Simulation summary

zinc-blende MgSe (F-43m), Mn substituting for Mg, 1 in 27
functional: HSE06 hybrid DFT
substitution energy: 0.7 eV

Ni3Bi2Se2 (I213), P substituting for Se, 1 in 8
functional: PBEsol+DMFT
largest lasting moment of a d shell in the paramagnet: 0.044 μB
largest instantaneous moment of a d shell: 0.977 μB